{"compound": "the gas-phase silylation Hf(N(CH3)2)3Cp + SiH4 → Hf(N(CH3)2)2(SiH3)Cp + HN(CH3)2", "method": "PBE0-D3(BJ)//ωB97X-D3(BJ)", "remark": "not checked against measurements", "ΔH_rxn at 298 K [kJ/mol]": 60.5}